Computed values

The band of the bend of SH bonded to Hf (one mode per cell) at the reacting site after the step O-HfI3* + H2S → O-HfI2(SH)* + HI (earlier: HfI4 binds at O-H and loses I as HI) on hydroxylated α-cristobalite SiO<sub>2</sub>(101) (single silanols, 4.9 OH/nm²) (simulation cell of 1.6 nm²) was studied in rev-vdW-DF2 (remark: not checked against measurements; the product may have lower forms), where its I<sub>IR</sub> per cell (E ⊥ surface) equals 0.9 km/mol.

Within r²SCAN on HSE06 geometries, a C-for-O substitution neighboring a C-for-O substitution (C<sub>O</sub>–C<sub>O</sub>) in alpha-aluminum oxide (charge -1, spin 1/2, about C1 symmetry, nucleus: Al with 5 O at 1.85 to 2.05 Å and 1 C at 1.94 Å, 1.94 Å from the atom with the most spin) (remark: the isotropic part lacks core polarization) is found to have an isotropic ²⁷Al HFCC of -24.5 MHz and a ²⁷Al dipolar hyperfine coupling b (A<sub>∥</sub> = a<sub>iso</sub> + 2b) of 1.87 MHz.